Computed values

formula, symmetry, case, theory, remark, surface formation energy [J m⁻²]
Zn4Ca3, "Immm, #71", "(010) face, film 11.1 angstroms in thickness", r²SCAN+rVV10, -, 0.98
ZnPt5Rh4, "P4/mmm, #123", "(110) face, film 7.7 angstroms in thickness", PET-OMat-S (machine-learned potential), -, 2.02
Ba3Se2Po, P-3m1, "(11-20) surface, 9.5 Å film", r2SCAN meta-GGA, -, 0.57
NiCa2, "Pnma, #62", "(010) face, film 5.9 angstroms in thickness", HSE06 hybrid DFT, doubtful: it includes the strain energy of another functional's geometry, 0.64
AlCo2Ti, "Imm2, #44", "(100) face, film 6.2 angstroms in thickness", PET-OMat-S (machine-learned potential), -, 2.31
TiNb5C6, "C2/m, #12", "(010) face, film 14.1 angstroms in thickness", PET-OMat-S (machine-learned potential), -, 2.91
Cu4NiIr, "P4/mmm, #123", "(101) face, film 10.1 angstroms in thickness", SevenNet-l3i5 (machine-learned potential), -, 1.91
Ca2BiS, R-3m, "(11-20) surface, 8.0 Å film", DFT-LDA, doubtful: it includes the strain energy of another functional's geometry, 0.82
CrNb, "Pm-3m, #221", "(110) face, film 4.3 angstroms in thickness", r²SCAN+rVV10, -, 2.53
Y2NiZn, Fm-3m, "(110) surface, 7.3 Å film", r2SCAN meta-GGA, -, 1.17
Zr8Sc, "P6/mmm, #191", "(10-10) face, film 14.9 angstroms in thickness", r2SCAN meta-GGA, -, 1.97
AlB2-type Ga2Ba, -, "(11-20) face, film 8.7 angstroms in thickness", vdW-DF-cx, doubtful: it includes the strain energy of another functional's geometry, 0.98